Computed values

Calculations on InBP2 (space group P3m1, #156) ((0001) in-plane biaxial strain of +1.5%, no out-of-plane cell relaxation) with SCAN+rVV10 yield a calculated energy band gap of 0.00 eV.
With r²SCAN, we obtain for an ultrathin sheet of ZrS2 (remark: without LO-TO splitting) a top zone-centre optical mode of 349 1/cm.